Calculated properties

formula; symmetry; case; method; remark; defect formation energy at mid-gap [eV]; thermodynamically stable charge state at EF = E_VBM + Eg/2 [e]
t-Te; -; Si interstitial, each chemical potential set to the energy per atom of the pure element; r²SCAN+rVV10 with HSE06 band edges; "an unsure finite-size correction; a lower state may be missing; not checked against measurements"; 1.91; 0.00
alpha-quartz GeO2; P3121; Ta on Ge's site, with the pure elements as reservoirs; rev-vdW-DF2 with HSE06 band edges; not checked against measurements; -4.29; 1
cristobalite-like GeSe2; #122; Mo substitutional on Ge, each chemical potential set to the energy per atom of the pure element; rev-vdW-DF2 with HSE06 band edges; not checked against measurements; 1.01; 1
diamond (C); -; Y at a substitutional site, each chemical potential set to the energy per atom of the pure element; r²SCAN with HSE06 band edges; "not converged with the cell's size; not checked against measurements"; 16.39; -1